Compound & Case & Method & Remark & Result \\
\hline
the reaction NH* → H* + N* on Mo(110) precovered with 12.5 NH per nm² & 1.12 nm² cell & harmonic transition-state theory on RPBE//rev-vdW-DF2 & the layer rearranges into a higher form than its reference, and a lower one may exist & log10 of the forward rate coefficient in s⁻¹ at 200 °C -0.1; log10 of the forward rate coefficient in s⁻¹ at 300 °C 2.2; log10 of the forward rate coefficient in s⁻¹ at 400 °C 3.9 \\
elementary step CH3NH2* + * → CH2NH2* + H* on CoSi2(111) with Si termination & - & harmonic transition-state theory on RPBE//rev-vdW-DF2 & - & log10 of the forward rate coefficient in s⁻¹ at 200 °C -4.1; log10 of the forward rate coefficient in s⁻¹ at 300 °C -1.3; log10 of the forward rate coefficient in s⁻¹ at 400 °C 0.6; log10 of the reverse rate coefficient in s⁻¹ per surface site at 300 °C, for unit coverages of the reacting species 5.2; log10 of the reactive sticking coefficient at 300 °C -13.5 \\
reaction Ru(EtCp)2* → Ru(cyclo[C(CHCH3)CHCHCHCH])(EtCp)* + H* on Ru(0001) precovered with 5.0 O per nm² & 1.59 nm² cell & harmonic transition-state theory on r2SCAN+rVV10//rev-vdW-DF2 & the same calculation in rev-vdW-DF2 missed its lab check on clean surfaces' barriers; the barrier may be too high, as the path starts above the reactants' lowest state; may be too fast, as any rise to the separated fragments isn't counted & log10 of the forward rate coefficient in s⁻¹ at 200 °C 6.1; log10 of the forward rate coefficient in s⁻¹ at 300 °C 7.3; log10 of the forward rate coefficient in s⁻¹ at 400 °C 8.1 \\
the reaction NH3* → NH2* + H* on Rh(111) precovered with 6.0 N per nm² & 1.01 nm² cell & harmonic transition-state theory on r2SCAN+rVV10//rev-vdW-DF2 & the same calculation in rev-vdW-DF2 missed its lab check on clean surfaces' barriers; the layer has a lower arrangement that the search missed; the slab's lower magnetic state isn't used & log10 of the forward rate coefficient in s⁻¹ at 200 °C -4.2; log10 of the forward rate coefficient in s⁻¹ at 300 °C -1.1; log10 of the forward rate coefficient in s⁻¹ at 400 °C 1.0; base-10 logarithm of the reaction probability per incident gas molecule at 300 °C, if not blocked by the layer -4.4 \\
the reaction SiClF3* → SiClF2* + F* on Ru/Si-terminated CsCl-type RuSi(110) & - & harmonic transition-state theory on RPBE//rev-vdW-DF2 & the saddle is mainly another motion than the bond's breaking; the reactant is unbound in this method, so this means little & log10 of the forward rate coefficient in s⁻¹ at 200 °C -2.3; log10 of the forward rate coefficient in s⁻¹ at 300 °C 0.1; log10 of the forward rate coefficient in s⁻¹ at 400 °C 1.9 \\
dissociation of adsorbed CH3C(C)CH2 into adsorbed CH3C(C)CH and H on Ni(111) & - & harmonic transition-state theory on RPBE//rev-vdW-DF2 & - & log10 of the forward rate coefficient in s⁻¹ at 200 °C 8.4; log10 of the forward rate coefficient in s⁻¹ at 300 °C 9.3; log10 of the forward rate coefficient in s⁻¹ at 400 °C 9.9; log10 of the reverse rate coefficient in s⁻¹ per surface site at 300 °C, for unit coverages of the reacting species 8.1 \\
dissociation of adsorbed CHC(C)NH2 into adsorbed CC(C)NH2 and H on Co(0001) & - & harmonic transition-state theory on optB88-vdW//rev-vdW-DF2 & the same calculation in rev-vdW-DF2 missed its lab check on barriers & log10 of the forward rate coefficient in s⁻¹ at 200 °C 6.9; log10 of the forward rate coefficient in s⁻¹ at 300 °C 8.0; log10 of the forward rate coefficient in s⁻¹ at 400 °C 8.8; log10 of the reverse rate coefficient in s⁻¹ per surface site at 300 °C, for unit coverages of the reacting species 8.6 \\
elementary step Ta(NH2)(HI)I3(ad) → Ta(NH2)I3(ad) + HI(ad) on ε-TaN(10-11) terminated by N atoms & - & harmonic transition-state theory on RPBE//rev-vdW-DF2 & further bonds break past the saddle & log10 of the forward rate coefficient in s⁻¹ at 200 °C 13.0; log10 of the forward rate coefficient in s⁻¹ at 300 °C 13.1; log10 of the forward rate coefficient in s⁻¹ at 400 °C 13.1; log10 of the reverse rate coefficient in s⁻¹ per surface site at 300 °C, for unit coverages of the reacting species 5.2 \\
reaction Ir(Me-amd)* → Ir* + Me-amd* on Ir(111) & Me-amd: N,N'-dimethylacetamidinate & harmonic transition-state theory on r2SCAN+rVV10//rev-vdW-DF2 & the same calculation in rev-vdW-DF2 missed its lab check on barriers & log10 of the forward rate coefficient in s⁻¹ at 200 °C 5.0; log10 of the forward rate coefficient in s⁻¹ at 300 °C 6.0; log10 of the forward rate coefficient in s⁻¹ at 400 °C 6.8; log10 of the reverse rate coefficient in s⁻¹ per surface site at 300 °C, for unit coverages of the reacting species 9.5 \\
reaction Ti(CH3CH(CH3)O)4* → Ti(CH3CH(CH3)O)3(CH3C(CH3)O)* + H* on Al-terminated γ-TiAl(110) & - & harmonic transition-state theory on optB88-vdW//rev-vdW-DF2 & the same calculation in rev-vdW-DF2 missed its lab check on barriers & log10 of the forward rate coefficient in s⁻¹ at 200 °C -2.1; log10 of the forward rate coefficient in s⁻¹ at 300 °C 0.7; log10 of the forward rate coefficient in s⁻¹ at 400 °C 2.6; log10 of the reverse rate coefficient in s⁻¹ per surface site at 300 °C, for unit coverages of the reacting species 1.9; log10 of the reactive sticking coefficient at 300 °C 0.0 \\
dissociation of adsorbed H2O into adsorbed OH and an adsorbed H atom on Si-terminated MnP-type RhSi(011) (axes b < a < c) & - & harmonic transition-state theory on optB88-vdW//rev-vdW-DF2 & the same calculation in rev-vdW-DF2 missed its lab check on barriers & log10 of the forward rate coefficient in s⁻¹ at 200 °C 10.3; log10 of the forward rate coefficient in s⁻¹ at 300 °C 10.7; log10 of the forward rate coefficient in s⁻¹ at 400 °C 10.9; log10 of the reverse rate coefficient in s⁻¹ per surface site at 300 °C, for unit coverages of the reacting species 1.7; log10 of the reactive sticking coefficient at 300 °C -0.2 \\
the reaction SiCl3* → SiCl2* + Cl* on Si-terminated tetragonal WSi2(112) & - & harmonic transition-state theory on r2SCAN+rVV10//rev-vdW-DF2 & the same calculation in rev-vdW-DF2 missed its lab check on barriers & log10 of the forward rate coefficient in s⁻¹ at 200 °C 9.7; log10 of the forward rate coefficient in s⁻¹ at 300 °C 10.2; log10 of the forward rate coefficient in s⁻¹ at 400 °C 10.5; log10 of the reverse rate coefficient in s⁻¹ per surface site at 300 °C, for unit coverages of the reacting species 6.1 \\
dissociation of adsorbed CH3NHCH into adsorbed CH3NHC and H on Cu(111) & - & harmonic transition-state theory on RPBE//rev-vdW-DF2 & - & log10 of the forward rate coefficient in s⁻¹ at 200 °C 4.5; log10 of the forward rate coefficient in s⁻¹ at 300 °C 6.0; log10 of the forward rate coefficient in s⁻¹ at 400 °C 7.0; log10 of the reverse rate coefficient in s⁻¹ per surface site at 300 °C, for unit coverages of the reacting species 7.1 \\
the reaction AlClF2* → AlClF* + F* on Al/Ir-terminated IrAl(110) & - & harmonic transition-state theory on optB88-vdW//rev-vdW-DF2 & the same calculation in rev-vdW-DF2 missed its lab check on barriers & log10 of the forward rate coefficient in s⁻¹ at 200 °C 5.4; log10 of the forward rate coefficient in s⁻¹ at 300 °C 6.8; log10 of the forward rate coefficient in s⁻¹ at 400 °C 7.7; log10 of the reverse rate coefficient in s⁻¹ per surface site at 300 °C, for unit coverages of the reacting species 11.6; log10 of the reactive sticking coefficient at 300 °C 0.0 \\
Hf(NH2)Cl3 + H → Hf(NH2)Cl2 + HCl reaction with all species adsorbed on Hf/N-terminated HfN(100) & - & harmonic transition-state theory on rev-vdW-DF2 & this method missed its lab check on barriers; the program warned about an electronic state; freeing the products takes more than this barrier; a much lower path may exist; probably too high; only an estimate, as no saddle converged; a reactant or product has no intact minimum & log10 of the forward rate coefficient in s⁻¹ per surface site at 200 °C, for unit coverages of the reactants -17.7; log10 of the forward rate coefficient in s⁻¹ per surface site at 300 °C, for unit coverages of the reactants -12.0; log10 of the forward rate coefficient in s⁻¹ per surface site at 400 °C, for unit coverages of the reactants -8.0 \\
dissociation step CCCCC(ad) → CCCC(ad) + C(ad) on δ-Ni2Si(100) with nickel termination (unit cell with b < a < c) & - & harmonic transition-state theory on r2SCAN+rVV10//rev-vdW-DF2 & the same calculation in rev-vdW-DF2 missed its lab check on barriers & log10 of the forward rate coefficient in s⁻¹ at 200 °C -0.4; log10 of the forward rate coefficient in s⁻¹ at 300 °C 1.9; log10 of the forward rate coefficient in s⁻¹ at 400 °C 3.6; log10 of the reverse rate coefficient in s⁻¹ per surface site at 300 °C, for unit coverages of the reacting species 5.4 \\
surface reaction Ir(CH2CHCH2)(CO)(a) → Ir(CO)(a) + CH2CHCH2(a) over Si-terminated IrSi(011) (axes b < a < c) & - & harmonic transition-state theory on optB88-vdW//rev-vdW-DF2 & the same calculation in rev-vdW-DF2 missed its lab check on barriers & log10 of the forward rate coefficient in s⁻¹ at 200 °C 8.8; log10 of the forward rate coefficient in s⁻¹ at 300 °C 9.5; log10 of the forward rate coefficient in s⁻¹ at 400 °C 10.0; log10 of the reverse rate coefficient in s⁻¹ per surface site at 300 °C, for unit coverages of the reacting species 9.7 \\
elementary step CH2C* → CHC* + H* at the Al/Rh-terminated (110) surface of RhAl & - & harmonic transition-state theory on optB88-vdW//rev-vdW-DF2 & the same calculation in rev-vdW-DF2 missed its lab check on barriers & log10 of the forward rate coefficient in s⁻¹ at 200 °C 3.5; log10 of the forward rate coefficient in s⁻¹ at 300 °C 5.2; log10 of the forward rate coefficient in s⁻¹ at 400 °C 6.4; log10 of the reverse rate coefficient in s⁻¹ per surface site at 300 °C, for unit coverages of the reacting species 4.0 \\
reaction AlH2(Cp)* → AlH(Cp)* + H* on Al/Ni-terminated NiAl(110) & - & harmonic transition-state theory on RPBE//rev-vdW-DF2 & no saddle, as the path falls straight to the products & log10 of the forward rate coefficient in s⁻¹ at 200 °C 10.4; log10 of the forward rate coefficient in s⁻¹ at 300 °C 10.6; log10 of the forward rate coefficient in s⁻¹ at 400 °C 10.8; log10 of the reverse rate coefficient in s⁻¹ per surface site at 300 °C, for unit coverages of the reacting species 10.6; log10 of the reactive sticking coefficient at 300 °C 0.0 \\
surface reaction AlF(ads) → Al(ads) + F(ads) on Al/Co-terminated CoAl(110) & - & harmonic transition-state theory on rev-vdW-DF2 & this method missed its lab check on barriers & log10 of the forward rate coefficient in s⁻¹ at 200 °C -2.9; log10 of the forward rate coefficient in s⁻¹ at 300 °C -0.2; log10 of the forward rate coefficient in s⁻¹ at 400 °C 1.7; log10 of the reverse rate coefficient in s⁻¹ per surface site at 300 °C, for unit coverages of the reacting species 12.0; log10 of the reactive sticking coefficient at 300 °C 0.0 \\
surface reaction MoO2(NH3)Cl(ads) → MoO2(HCl)(NH2)(ads) on Mo/N-terminated β-Mo2N(001) & - & harmonic transition-state theory on RPBE//rev-vdW-DF2 & only an estimate, as no saddle converged & log10 of the forward rate coefficient in s⁻¹ at 200 °C -1.0; log10 of the forward rate coefficient in s⁻¹ at 300 °C 1.5; log10 of the forward rate coefficient in s⁻¹ at 400 °C 3.3 \\
surface reaction Al(CH3CH(CH2)CH3)_ads → Al_ads + CH3CH(CH2)CH3_ads on Al/Sc-terminated Al3Sc(111) & - & harmonic transition-state theory on r2SCAN+rVV10//rev-vdW-DF2 & the same calculation in rev-vdW-DF2 missed its lab check on barriers & log10 of the forward rate coefficient in s⁻¹ at 200 °C -1.0; log10 of the forward rate coefficient in s⁻¹ at 300 °C 1.4; log10 of the forward rate coefficient in s⁻¹ at 400 °C 3.2; log10 of the reverse rate coefficient in s⁻¹ per surface site at 300 °C, for unit coverages of the reacting species 4.4 \\
elementary step AlClI3* + * → AlClI2* + I* on Al3Ti(110) with Al termination & - & harmonic transition-state theory on rev-vdW-DF2 & this method missed its lab check on barriers; a bond is so stretched that an adsorbate may be little more than its pieces; further bonds break past the saddle & log10 of the forward rate coefficient in s⁻¹ at 200 °C 12.1; log10 of the forward rate coefficient in s⁻¹ at 300 °C 12.1; log10 of the forward rate coefficient in s⁻¹ at 400 °C 12.1 \\
elementary step CH3CH2CH2* + * → CH3CH2CH* + H* on NiSi2(111) with Si termination & - & harmonic transition-state theory on r2SCAN+rVV10//rev-vdW-DF2 & the same calculation in rev-vdW-DF2 missed its lab check on barriers & log10 of the forward rate coefficient in s⁻¹ at 200 °C -6.1; log10 of the forward rate coefficient in s⁻¹ at 300 °C -2.9; log10 of the forward rate coefficient in s⁻¹ at 400 °C -0.6; log10 of the reverse rate coefficient in s⁻¹ per surface site at 300 °C, for unit coverages of the reacting species 5.7 \\